DFT results

Compound	System	Functional	Remark	(+4/+3) charge transition level above the VBM of amorphous InGaZnO4 [eV]
N on O's site with added H near the interface of amorphous Al2O3 on amorphous InGaZnO4	2.5 Å into the amorphous InGaZnO4 from interface 1	HISS	one site in one model; a metastable level in HSE06; the glass itself may hold the carrier; the passivant doesn't stay bonded at the defect; includes a wider rearrangement of the stack; an unsure charge correction; its depth differs with its charge; the same calculation in HSE06 missed its lab check	3.24